We ran BEEF-vdW on Ca2Pd4CuAs3 [P-4m2] and found that its D(E) averaged from about 0.4 eV below to about 0.4 eV above EF is 0.496 states/eV per atom.